Simulation summary

| Crystal | Space group | Case | Theory | 50% thermal conductivity accumulation frequency [cm⁻¹] | 90% thermal conductivity accumulation frequency [cm⁻¹] |
|---|---|---|---|---|---|
| Al4 As3 Sb1 | No. 215 | at 300 K | r2SCAN+rVV10 | 62 | 115 |
| Gd4 Ge1 O8 | No. 62 | at 600 K | r²SCAN | 63 | 250 |